compound & symmetry & system & lab value & theory & B$_0$ [GPa] \\
\hline
indium monoarsenide & P6$_3$/mmc, No. 194 & - & InAs (zincblende, F-43m): bulk modulus 60 GPa & r2SCAN & 70 \\
TaNiAl2 & Fm-3m & - & - & MACE-MPA-0 (machine-learned potential) & 151 \\
ordered MgSn$_{0.5}$Ge$_{0.5}$O$_3$ & R3, No. 146 & - & - & PBE & 167 \\
MnKH$_3$ & Pm$\bar{3}$m, No. 221 & on the lattice of RbMnH3 & - & SevenNet-0 (machine-learned potential) & 22 \\
ordered Ga$_{0.5}$Al$_{0.5}$N & P4/mmm, No. 123 & - & - & PBEsol & 248 \\
Rb2Na2PBr & P4mm & - & - & PBE & 14 \\
face-centered cubic platinum & - & - & bulk modulus 278.3 GPa (298 K, isothermal) & PBEsol & 290 \\
Ti3Nb3Al2C4 & P-3m1 & - & - & SevenNet-l3i5 (machine-learned potential) & 180 \\
Ga$_3$PAs$_2$ & P3m1, No. 156 & - & - & PET-OMAD-S (machine-learned potential) & 68 \\
Al5GaP6 & P31m & - & - & PET-MAD-S 1.6 (machine-learned potential) & 81 \\
Ni$_6$Si$_2$Ge & P$\bar{6}$, No. 174 & - & - & PET-OMat-S (machine-learned potential) & 176 \\
In$_3$PAsSb & Imm2, No. 44 & - & - & r²SCAN+D3(BJ) & 58 \\
TiNbSi2 & P4/mmm & - & - & PET-MAD-S 1.6 (machine-learned potential) & 129 \\
ordered Sn$_{0.5}$Ge$_{0.5}$C$_7$ & Amm2, No. 38 & - & - & SevenNet-0 (machine-learned potential) & 331 \\
YGaN2 & P4/mmm & at 3 GPa & - & PBE & 166 \\
Al$_3$MgB$_8$ & Pmmm, No. 47 & - & - & PET-MAD-S 1.6 (machine-learned potential) & 180 \\